Relaxed structures from a DFT study of Mg on In's site in InP (F-43m)

They can include metastable forms and reference structures, such as a clean host or a free molecule. Learned potentials proposed many of the starting structures, and made any amorphous part.

A periodic cell (In127MgP128, charge -1), relaxed in HSE06:
256
Lattice="-11.8044 11.8044 11.8044 11.8044 -11.8044 11.8044 11.8044 11.8044 -11.8044" pbc="T T T"
In 11.833 8.872 -8.872
In 8.872 11.833 -8.871
P 7.379 7.379 -7.379
P 13.277 7.374 -7.374
P 10.329 10.329 -7.389
P 7.374 13.278 -7.374
In 5.905 5.905 -5.905
In 11.806 5.902 -5.902
In 8.861 8.861 -5.912
In 5.902 11.806 -5.902
P 7.378 4.427 -4.427
P 13.279 4.425 -4.424
P 4.427 7.378 -4.427
P 10.328 7.379 -4.428
P 7.379 10.328 -4.428
P 4.424 13.28 -4.424
In 5.897 2.953 -2.952
In 2.952 5.897 -2.952
In 8.854 5.904 -2.953
In 14.757 5.901 -2.951
In 5.904 8.854 -2.953
In 11.806 8.854 -2.956
In 8.854 11.806 -2.956
In 5.9 14.758 -2.95
In 11.805 2.95 -2.949
In 17.717 2.944 -2.943
In 2.949 11.805 -2.949
In 2.943 17.717 -2.943
P 1.459 1.459 -1.459
P 7.373 1.475 -1.475
P 13.281 1.475 -1.475
P 19.193 1.475 -1.475
P 4.43 4.43 -1.473
P 10.328 4.426 -1.475
P 16.233 4.426 -1.476
P 1.475 7.373 -1.475
P 7.38 7.38 -1.475
P 13.279 7.378 -1.476
P 4.426 10.328 -1.475
P 10.33 10.33 -1.477
P 1.475 13.282 -1.475
P 7.378 13.28 -1.476
P 4.425 16.233 -1.476
P 1.475 19.194 -1.475
Mg -0.001 -0.001 0
In 5.887 0 0
In 11.804 0 0
In 17.722 0 0
In 2.932 2.932 -0.029
In 8.849 2.95 -0.001
In 14.76 2.95 0.001
In 0 5.887 0
In 5.902 5.902 -0.002
In 11.804 5.902 0
In 2.95 8.849 -0.001
In 8.855 8.855 0
In 0 11.804 0
In 5.902 11.804 0
In 2.95 14.76 0.001
In 0 17.722 0
P 1.459 -1.459 1.46
P 7.373 -1.475 1.475
P 13.282 -1.475 1.475
P 19.193 -1.475 1.475
P -1.46 1.46 1.46
P 4.415 1.475 1.475
P 10.327 1.475 1.475
P 16.236 1.475 1.475
P 1.475 4.415 1.475
P 7.376 4.425 1.476
P 13.281 4.426 1.475
P -1.475 7.373 1.475
P 4.425 7.376 1.477
P 10.329 7.378 1.477
P 1.474 10.327 1.475
P 7.378 10.329 1.477
P -1.475 13.282 1.475
P 4.426 13.281 1.475
P 1.475 16.236 1.475
P -1.475 19.193 1.475
In 11.805 -2.95 2.95
In 17.717 -2.944 2.944
In 2.933 -0.029 2.933
In -0.029 2.933 2.933
In 5.892 2.944 2.944
In 11.804 2.95 2.95
In 2.943 5.892 2.944
In -2.95 11.805 2.95
In 2.949 11.804 2.95
In -2.944 17.717 2.944
In 5.897 -2.952 2.953
In 8.848 -0.001 2.95
In 14.76 0.001 2.95
In 17.712 2.953 2.953
In -2.953 5.897 2.953
In 8.851 5.9 2.951
In 14.755 5.904 2.953
In -0.002 8.849 2.95
In 5.9 8.851 2.951
In 11.803 8.854 2.956
In 8.854 11.803 2.956
In 0.001 14.76 2.95
In 5.904 14.755 2.953
In 2.952 17.712 2.953
P 7.378 -4.427 4.427
P 13.279 -4.425 4.425
P 4.43 -1.473 4.43
P 10.328 -1.475 4.427
P 16.233 -1.476 4.426
P 1.475 1.475 4.416
P 7.376 1.476 4.425
P 13.281 1.475 4.426
P -1.473 4.43 4.43
P 4.425 4.425 4.425
P 10.329 4.425 4.425
P 16.23 4.427 4.427
P -4.427 7.378 4.427
P 1.476 7.376 4.426
P 7.377 7.377 4.426
P 13.281 7.379 4.429
P -1.475 10.328 4.426
P 4.424 10.329 4.425
P 10.329 10.33 4.431
P -4.425 13.279 4.425
P 1.475 13.281 4.426
P 7.379 13.281 4.429
P -1.477 16.233 4.426
P 4.427 16.231 4.427
In 5.905 -5.905 5.905
In 11.806 -5.902 5.902
In 2.952 -2.952 5.897
In 8.854 -2.953 5.904
In 14.757 -2.951 5.901
In 0 0 5.887
In 5.902 -0.002 5.902
In 11.804 0 5.902
In 2.943 2.944 5.892
In -2.953 2.953 5.897
In 8.851 2.951 5.9
In 14.755 2.953 5.904
In -5.905 5.905 5.905
In -0.002 5.902 5.902
In 5.899 5.899 5.899
In 11.802 5.902 5.902
In -2.953 8.854 5.904
In 2.95 8.851 5.9
In 8.852 8.852 5.907
In -5.902 11.806 5.902
In 0 11.804 5.902
In 5.902 11.803 5.902
In -2.951 14.758 5.901
In 2.953 14.755 5.904
P 7.379 -7.379 7.38
P 13.277 -7.374 7.375
P 4.427 -4.427 7.378
P 10.328 -4.429 7.379
P 1.475 -1.475 7.373
P 7.38 -1.475 7.38
P 13.279 -1.476 7.378
P -1.475 1.475 7.373
P 4.425 1.476 7.376
P 10.329 1.477 7.378
P -4.427 4.427 7.378
P 1.476 4.425 7.376
P 7.377 4.426 7.377
P 13.281 4.429 7.379
P -7.38 7.379 7.38
P -1.475 7.38 7.38
P 4.426 7.377 7.377
P 10.331 7.374 7.374
P -4.429 10.328 7.379
P 1.476 10.329 7.378
P 7.374 10.331 7.374
P -7.374 13.277 7.374
P -1.477 13.28 7.378
P 4.428 13.281 7.379
In 2.95 -0.001 8.849
In -0.002 2.95 8.849
In 11.833 -8.872 8.872
In 8.861 -5.913 8.861
In 5.904 -2.953 8.854
In 11.806 -2.956 8.854
In 8.855 0 8.855
In 5.9 2.951 8.851
In 11.803 2.956 8.854
In -2.953 5.904 8.854
In 2.95 5.9 8.851
In 8.852 5.907 8.852
In -5.913 8.861 8.861
In 0 8.855 8.855
In 5.907 8.852 8.852
In 11.775 8.872 8.871
In -8.872 11.833 8.872
In -2.956 11.806 8.855
In 2.956 11.803 8.854
In 8.871 11.775 8.871
P 10.329 -7.389 10.33
P 7.379 -4.428 10.328
P 4.426 -1.475 10.328
P 10.33 -1.477 10.33
P 1.474 1.475 10.327
P 7.378 1.477 10.329
P -1.475 4.426 10.328
P 4.424 4.425 10.329
P 10.329 4.431 10.33
P -4.429 7.379 10.328
P 1.476 7.378 10.329
P 7.374 7.374 10.331
P -7.389 10.329 10.329
P -1.477 10.33 10.33
P 4.431 10.33 10.33
P 10.344 10.344 10.344
In 8.872 -8.872 11.833
In 5.902 -5.902 11.806
In 8.854 -2.956 11.806
In 2.949 -2.949 11.805
In 0 0 11.804
In 5.902 0 11.804
In -2.95 2.95 11.805
In 2.949 2.95 11.804
In 8.854 2.956 11.803
In -5.902 5.902 11.806
In 0 5.902 11.804
In 5.902 5.902 11.803
In -8.872 8.872 11.833
In -2.956 8.854 11.806
In 2.956 8.854 11.803
In 8.871 8.872 11.776
P 7.374 -7.374 13.278
P 4.424 -4.424 13.28
P 1.474 -1.475 13.282
P 7.378 -1.476 13.28
P -1.475 1.475 13.282
P 4.426 1.475 13.281
P -4.425 4.425 13.28
P 1.475 4.426 13.281
P 7.379 4.429 13.281
P -7.374 7.374 13.278
P -1.477 7.378 13.28
P 4.428 7.379 13.281
In 5.9 -2.95 14.758
In 2.95 0.001 14.76
In 0.001 2.95 14.76
In 5.904 2.953 14.755
In -2.951 5.901 14.758
In 2.953 5.904 14.755
P 4.425 -1.476 16.233
P 1.475 1.475 16.236
P -1.477 4.425 16.233
P 4.427 4.427 16.231
In 2.943 -2.944 17.717
In 0 0 17.722
In -2.944 2.944 17.717
In 2.952 2.953 17.712
P 1.475 -1.475 19.193
P -1.475 1.475 19.193

A periodic cell (In127MgP128, charge -1), relaxed in DD-r2SCAN (10.3% exact exchange):
256
Lattice="-11.784 11.784 11.784 11.784 -11.784 11.784 11.784 11.784 -11.784" pbc="T T T"
In 11.813 8.857 -8.856
In 8.856 11.813 -8.856
P 7.366 7.367 -7.366
P 13.254 7.361 -7.361
P 10.311 10.312 -7.376
P 7.361 13.255 -7.361
In 5.894 5.895 -5.894
In 11.785 5.892 -5.892
In 8.845 8.845 -5.902
In 5.892 11.786 -5.891
P 7.365 4.419 -4.419
P 13.256 4.417 -4.417
P 4.419 7.365 -4.419
P 10.309 7.366 -4.42
P 7.366 10.31 -4.421
P 4.416 13.257 -4.416
In 11.785 8.839 -2.95
In 8.839 11.786 -2.95
In 5.886 2.947 -2.947
In 11.784 2.944 -2.944
In 17.686 2.939 -2.938
In 2.947 5.887 -2.947
In 8.838 5.893 -2.948
In 14.731 5.89 -2.945
In 5.894 8.838 -2.948
In 2.944 11.784 -2.944
In 5.89 14.733 -2.945
In 2.938 17.687 -2.938
P 1.456 1.456 -1.457
P 7.36 1.472 -1.472
P 13.258 1.472 -1.472
P 19.16 1.473 -1.472
P 4.422 4.422 -1.47
P 10.309 4.419 -1.472
P 16.204 4.418 -1.474
P 1.472 7.36 -1.472
P 7.367 7.367 -1.472
P 13.256 7.365 -1.474
P 4.418 10.31 -1.472
P 10.312 10.312 -1.475
P 1.472 13.259 -1.471
P 7.365 13.257 -1.474
P 4.417 16.205 -1.473
P 1.472 19.161 -1.472
Mg -0.001 -0.001 0
In 5.876 0 0
In 11.783 0 0
In 17.691 0.001 0.001
In 2.927 2.927 -0.029
In 8.833 2.945 -0.001
In 14.734 2.945 0.002
In -0.001 5.877 0
In 5.892 5.891 -0.002
In 11.783 5.892 0
In 2.945 8.833 -0.001
In 8.839 8.839 0
In 0 11.784 0.001
In 5.892 11.784 0
In 2.944 14.735 0.002
In 0 17.692 0
P 1.457 -1.456 1.457
P 7.359 -1.472 1.473
P 13.258 -1.472 1.473
P 19.16 -1.472 1.473
P -1.457 1.457 1.457
P 4.407 1.473 1.473
P 10.308 1.472 1.473
P 16.207 1.473 1.473
P 1.472 4.408 1.472
P 7.363 4.417 1.474
P 13.257 4.419 1.473
P -1.473 7.36 1.472
P 4.417 7.363 1.474
P 10.311 7.365 1.474
P 1.472 10.309 1.472
P 7.365 10.311 1.474
P -1.473 13.259 1.473
P 4.418 13.258 1.473
P 1.472 16.208 1.473
P -1.473 19.16 1.473
In 5.886 -2.947 2.948
In 11.783 -2.944 2.945
In 17.686 -2.938 2.939
In 2.927 -0.028 2.928
In 8.832 -0.001 2.946
In 14.734 0.001 2.946
In -0.03 2.928 2.928
In 5.881 2.939 2.939
In 11.783 2.945 2.945
In 17.681 2.948 2.948
In -2.948 5.887 2.947
In 2.938 5.881 2.938
In 8.836 5.89 2.946
In 14.729 5.893 2.948
In -0.002 8.833 2.945
In 5.89 8.836 2.945
In -2.945 11.784 2.945
In 2.944 11.784 2.945
In 0.001 14.735 2.946
In 5.893 14.729 2.949
In -2.939 17.687 2.939
In 2.947 17.681 2.948
In 11.782 8.839 2.951
In 8.839 11.783 2.951
P 7.365 -4.42 4.42
P 13.256 -4.417 4.418
P 4.422 -1.471 4.423
P 10.309 -1.473 4.42
P 16.204 -1.474 4.419
P 1.472 1.473 4.408
P 7.362 1.474 4.418
P 13.257 1.473 4.419
P -1.471 4.423 4.423
P 4.417 4.417 4.418
P 10.311 4.417 4.417
P 16.202 4.42 4.42
P -4.42 7.365 4.419
P 1.473 7.363 4.418
P 7.364 7.364 4.418
P 13.257 7.366 4.421
P -1.473 10.31 4.419
P 4.417 10.311 4.417
P 10.311 10.312 4.424
P -4.418 13.256 4.417
P 1.472 13.258 4.419
P 7.366 13.258 4.421
P -1.475 16.205 4.418
P 4.419 16.202 4.42
In 5.894 -5.895 5.895
In 11.785 -5.892 5.893
In 2.947 -2.947 5.887
In 8.838 -2.948 5.895
In 14.731 -2.945 5.891
In 0 0 5.877
In 5.891 -0.002 5.892
In 11.783 0 5.893
In -2.948 2.948 5.887
In 2.938 2.939 5.882
In 8.835 2.945 5.891
In 14.729 2.948 5.894
In -5.895 5.895 5.895
In -0.003 5.892 5.892
In 5.889 5.889 5.89
In 11.782 5.892 5.892
In -2.949 8.838 5.894
In 2.945 8.836 5.89
In 8.836 8.836 5.897
In -5.893 11.786 5.892
In -0.001 11.784 5.892
In 5.891 11.782 5.892
In -2.946 14.732 5.891
In 2.947 14.729 5.894
P 7.366 -7.367 7.367
P 13.254 -7.362 7.362
P 4.419 -4.42 7.366
P 10.309 -4.421 7.367
P 1.472 -1.472 7.361
P 7.366 -1.472 7.368
P 13.256 -1.474 7.366
P -1.473 1.473 7.36
P 4.417 1.474 7.364
P 10.311 1.474 7.366
P -4.42 4.42 7.366
P 1.473 4.418 7.363
P 7.364 4.418 7.365
P 13.257 4.421 7.367
P -7.367 7.367 7.367
P -1.474 7.367 7.367
P 4.418 7.364 7.365
P 10.313 7.361 7.362
P -4.422 10.31 7.366
P 1.473 10.311 7.366
P 7.361 10.313 7.361
P -7.362 13.254 7.362
P -1.475 13.257 7.366
P 4.42 13.258 7.366
In 8.845 -5.903 8.846
In 11.785 -2.951 8.84
In 5.893 -2.948 8.839
In 2.944 -0.001 8.834
In 8.839 0 8.84
In -0.002 2.945 8.834
In 5.889 2.945 8.837
In 11.782 2.951 8.84
In -2.949 5.894 8.839
In 2.945 5.89 8.836
In 8.836 5.897 8.837
In -5.903 8.845 8.846
In -0.001 8.84 8.84
In 5.897 8.837 8.837
In -2.951 11.785 8.839
In 2.95 11.783 8.84
In 11.812 -8.857 8.857
In 11.755 8.856 8.856
In -8.857 11.813 8.857
In 8.856 11.755 8.856
P 10.311 -7.376 10.312
P 7.365 -4.421 10.31
P 4.418 -1.473 10.31
P 10.311 -1.475 10.312
P 1.471 1.472 10.31
P 7.365 1.474 10.312
P -1.473 4.419 10.31
P 4.416 4.417 10.312
P 10.311 4.424 10.312
P -4.422 7.366 10.311
P 1.473 7.366 10.312
P 7.361 7.361 10.314
P -7.376 10.312 10.312
P -1.476 10.312 10.313
P 4.423 10.312 10.312
P 10.326 10.327 10.327
In 8.856 -8.856 11.813
In 5.891 -5.892 11.786
In 8.838 -2.951 11.786
In 2.944 -2.945 11.784
In -0.001 0 11.784
In 5.891 0 11.785
In -2.945 2.945 11.785
In 2.943 2.944 11.784
In 8.839 2.951 11.784
In -5.893 5.892 11.787
In -0.001 5.892 11.785
In 5.891 5.892 11.783
In -2.952 8.839 11.786
In 2.95 8.84 11.783
In -8.857 8.857 11.813
In 8.856 8.856 11.756
P 7.361 -7.362 13.255
P 4.416 -4.417 13.257
P 1.472 -1.472 13.259
P 7.365 -1.474 13.257
P -1.473 1.472 13.259
P 4.418 1.473 13.259
P -4.418 4.417 13.257
P 1.472 4.419 13.259
P 7.365 4.421 13.259
P -7.362 7.362 13.255
P -1.475 7.366 13.257
P 4.42 7.367 13.259
In 5.889 -2.946 14.732
In 2.944 0.001 14.735
In 0.001 2.945 14.735
In 5.893 2.948 14.73
In -2.946 5.89 14.733
In 2.947 5.894 14.73
P 4.417 -1.474 16.205
P 1.472 1.472 16.208
P -1.475 4.418 16.206
P 4.419 4.42 16.203
In 2.938 -2.939 17.687
In 0 0 17.692
In -2.939 2.938 17.687
In 2.947 2.947 17.682
P 1.472 -1.473 19.16
P -1.473 1.472 19.161

A periodic cell (In127MgP128, charge -1), relaxed in r2SCAN:
256
Lattice="-11.8135 11.8135 11.8135 11.8135 -11.8135 11.8135 11.8135 11.8135 -11.8135" pbc="T T T"
In 11.843 8.879 -8.878
In 8.878 11.843 -8.878
P 7.385 7.385 -7.385
P 13.287 7.38 -7.379
P 10.337 10.337 -7.395
P 7.379 13.288 -7.379
In 5.909 5.91 -5.909
In 11.815 5.907 -5.906
In 8.867 8.868 -5.917
In 5.906 11.815 -5.906
P 7.383 4.431 -4.43
P 13.289 4.428 -4.427
P 4.43 7.384 -4.43
P 10.335 7.385 -4.432
P 7.384 10.336 -4.432
P 4.427 13.29 -4.427
In 5.901 2.955 -2.954
In 11.813 2.952 -2.951
In 2.954 5.902 -2.954
In 8.86 5.909 -2.955
In 14.768 5.905 -2.952
In 5.908 8.861 -2.955
In 11.814 8.861 -2.958
In 2.951 11.814 -2.951
In 8.861 11.815 -2.958
In 5.904 14.769 -2.952
In 17.73 2.946 -2.945
In 2.945 17.731 -2.945
P 1.458 1.459 -1.458
P 7.378 1.476 -1.476
P 13.291 1.476 -1.475
P 19.208 1.476 -1.476
P 4.433 4.434 -1.474
P 10.335 4.43 -1.476
P 16.245 4.429 -1.477
P 1.475 7.378 -1.476
P 7.385 7.386 -1.476
P 13.289 7.384 -1.477
P 4.429 10.336 -1.476
P 10.337 10.338 -1.478
P 1.475 13.292 -1.475
P 7.383 13.29 -1.477
P 4.428 16.246 -1.477
P 1.475 19.209 -1.476
Mg -0.001 0 0
In 5.89 0 0
In 11.813 0 0
In 17.735 0 0
In 2.934 2.935 -0.029
In 8.855 2.952 -0.001
In 14.771 2.952 0.002
In -0.001 5.891 0
In 5.906 5.907 -0.001
In 11.813 5.907 0
In 2.952 8.855 -0.001
In 8.861 8.862 0
In -0.001 11.814 0
In 5.906 11.814 0
In 2.952 14.772 0.002
In -0.001 17.736 0
P 1.458 -1.459 1.459
P 7.378 -1.476 1.476
P 13.291 -1.476 1.476
P 19.208 -1.476 1.477
P -1.459 1.459 1.459
P 4.418 1.476 1.477
P 10.334 1.476 1.476
P 16.248 1.476 1.476
P 1.475 4.418 1.477
P 7.381 4.429 1.478
P 13.291 4.43 1.477
P -1.477 7.378 1.476
P 4.428 7.381 1.478
P 10.337 7.384 1.478
P 1.475 10.335 1.476
P 7.383 10.337 1.478
P -1.476 13.292 1.476
P 4.429 13.291 1.477
P 1.475 16.249 1.476
P -1.477 19.209 1.476
In 17.73 -2.946 2.946
In 2.934 -0.03 2.935
In -0.03 2.935 2.935
In 5.895 2.946 2.946
In 2.945 5.896 2.946
In -2.946 17.731 2.946
In 5.901 -2.955 2.955
In 11.813 -2.952 2.952
In 8.855 -0.001 2.953
In 14.771 0.001 2.953
In 11.813 2.952 2.952
In 17.725 2.955 2.955
In -2.956 5.902 2.955
In 8.857 5.905 2.953
In 14.766 5.909 2.956
In -0.002 8.855 2.953
In 5.904 8.858 2.953
In 11.811 8.861 2.959
In -2.952 11.814 2.952
In 2.951 11.813 2.952
In 8.861 11.812 2.959
In 0.001 14.772 2.953
In 5.908 14.766 2.956
In 2.954 17.725 2.955
P 7.383 -4.431 4.431
P 13.289 -4.428 4.428
P 4.433 -1.474 4.434
P 10.335 -1.476 4.43
P 16.245 -1.478 4.429
P 1.475 1.476 4.419
P 7.381 1.478 4.429
P 13.291 1.476 4.43
P -1.475 4.434 4.434
P 4.428 4.428 4.429
P 10.337 4.428 4.428
P 16.242 4.431 4.431
P -4.431 7.384 4.431
P 1.477 7.381 4.429
P 7.382 7.383 4.43
P 13.29 7.385 4.433
P -1.477 10.336 4.43
P 4.427 10.337 4.428
P 10.337 10.338 4.435
P -4.428 13.29 4.428
P 1.476 13.291 4.43
P 7.384 13.291 4.433
P -1.478 16.246 4.429
P 4.43 16.243 4.431
In 5.909 -5.91 5.91
In 11.815 -5.907 5.907
In 2.954 -2.955 5.902
In 8.86 -2.956 5.909
In 14.768 -2.953 5.905
In -0.001 0 5.891
In 5.906 -0.002 5.907
In 11.813 0 5.907
In 2.945 2.946 5.896
In -2.956 2.955 5.902
In 8.857 2.953 5.905
In 14.766 2.955 5.909
In -5.91 5.91 5.91
In -0.003 5.907 5.907
In 5.903 5.904 5.904
In 11.811 5.907 5.907
In -2.956 8.861 5.909
In 2.952 8.858 5.905
In 8.858 8.859 5.912
In -5.907 11.815 5.907
In -0.001 11.814 5.907
In 5.906 11.812 5.907
In -2.954 14.769 5.905
In 2.955 14.766 5.909
P 7.385 -7.385 7.386
P 13.287 -7.38 7.38
P 4.43 -4.431 7.384
P 10.335 -4.432 7.385
P 1.475 -1.476 7.379
P 7.385 -1.476 7.386
P 13.289 -1.478 7.384
P -1.477 1.476 7.379
P 4.428 1.478 7.382
P 10.337 1.478 7.384
P -4.431 4.431 7.384
P 1.477 4.429 7.382
P 7.382 4.429 7.383
P 13.29 4.432 7.385
P -7.386 7.385 7.386
P -1.477 7.386 7.386
P 4.429 7.383 7.383
P 10.339 7.38 7.38
P -4.433 10.336 7.385
P 1.477 10.337 7.384
P 7.379 10.339 7.38
P -7.38 13.288 7.38
P -1.478 13.29 7.384
P 4.432 13.291 7.385
In 11.843 -8.879 8.879
In 8.867 -5.917 8.868
In 5.908 -2.956 8.861
In 11.814 -2.958 8.862
In 2.952 -0.001 8.856
In 8.861 0 8.862
In -0.002 2.952 8.856
In 5.904 2.953 8.858
In 11.811 2.958 8.862
In -2.956 5.909 8.861
In 2.952 5.905 8.858
In 8.858 5.912 8.859
In -5.918 8.868 8.868
In -0.001 8.862 8.862
In 5.911 8.859 8.859
In 11.783 8.879 8.879
In -8.879 11.843 8.879
In -2.959 11.815 8.862
In 2.957 11.812 8.862
In 8.878 11.784 8.879
P 10.337 -7.395 10.338
P 7.384 -4.432 10.336
P 4.429 -1.476 10.336
P 10.337 -1.479 10.338
P 1.475 1.476 10.335
P 7.383 1.478 10.338
P -1.477 4.43 10.336
P 4.427 4.428 10.338
P 10.337 4.435 10.338
P -4.433 7.385 10.336
P 1.477 7.384 10.338
P 7.379 7.38 10.34
P -7.396 10.337 10.338
P -1.479 10.338 10.338
P 4.434 10.338 10.338
P 10.354 10.355 10.355
In 8.878 -8.879 11.844
In 5.906 -5.907 11.816
In 2.951 -2.952 11.814
In 8.861 -2.958 11.815
In -0.001 0 11.814
In 5.906 0 11.814
In -2.952 2.952 11.814
In 2.951 2.952 11.814
In 8.861 2.958 11.813
In -5.907 5.907 11.816
In -0.001 5.907 11.814
In 5.906 5.907 11.812
In -8.879 8.879 11.844
In -2.959 8.861 11.815
In 2.957 8.861 11.813
In 8.878 8.879 11.784
P 7.379 -7.38 13.288
P 4.427 -4.428 13.29
P 1.475 -1.476 13.292
P 7.383 -1.478 13.29
P -1.476 1.476 13.292
P 4.429 1.476 13.292
P -4.428 4.428 13.29
P 1.476 4.43 13.292
P 7.384 4.432 13.291
P -7.38 7.38 13.288
P -1.478 7.384 13.29
P 4.432 7.385 13.292
In 5.904 -2.953 14.769
In 2.952 0.001 14.772
In 0.001 2.952 14.772
In 5.908 2.955 14.767
In -2.954 5.905 14.769
In 2.955 5.909 14.767
P 4.428 -1.478 16.246
P 1.475 1.476 16.249
P -1.478 4.429 16.246
P 4.43 4.431 16.243
In 2.945 -2.946 17.731
In -0.001 0 17.736
In -2.946 2.946 17.731
In 2.954 2.955 17.726
P 1.475 -1.476 19.209
P -1.477 1.476 19.209
